At the r²SCAN+rVV10 level, PuHgCsSe3 (Cmcm, orthorhombic) shows an energy above the convex hull of 0.0 meV/atom, an E_coh per atom of 3.57 eV per atom, a crystallographic density Dx of 7.11 g/cm^3 and an E_form (SOC) of -1.336 eV per atom.

According to r²SCAN, Pt15Mn4Zr (P4/mmm, tetragonal) has an unsigned on-site spin magnetic moment (Mn, w/ SOC) of 4.08 μB and a total spin moment M_spin with spin–orbit coupling (SOC) of 18.29 μB per formula unit.

At the HSE level, Np2ScK3Te6 (C2/m, monoclinic) shows a theoretical bandgap energy of 1.60 eV.

According to r²SCAN, γ-Nb4N3 has an elastic stiffness constant C11 of 640 GPa, an elastic stiffness constant C12 of 115 GPa, an elastic stiffness constant C13 of 149 GPa, an elastic stiffness constant C33 of 605 GPa, an elastic stiffness constant C44 of 104 GPa and an elastic stiffness constant C66 of 137 GPa.

According to r²SCAN+rVV10, K2AgIrCl6 (R-3) has a ΔE(VB1–VB2) of 0.07 eV.

According to r²SCAN+rVV10, In8SbAs7 (F-43m, cubic) has a mean energy of the filled antimony 5p states measured from the Fermi level of -2.28 eV, a 4s orbital population per As atom (occupied states) of 1.5, a mean energy of the filled arsenic 4s states measured from the Fermi level of -10.74 eV, a 4p orbital population per As atom (occupied states) of 3.7 and a mean energy of the filled arsenic 4p states measured from the Fermi level of -2.67 eV.

According to r²SCAN, YbCa2BN3 (P4/mmm, tetragonal) has a DOS at the Fermi level (SOC included) of 0.79 per eV per atom.

At the r²SCAN level, K2PbSc2O6 (C2/m) shows an electron DOS effective mass of 0.83 mₑ, a NC (300 K) of 1.9e+19 cm⁻³, a spacing of the two lowest CBs of 2.49 eV, a hole mass of 4.7 mₑ, a mh* (DOS) of 13 mₑ and a NV (300 K) of 1.2e+21 cm⁻³.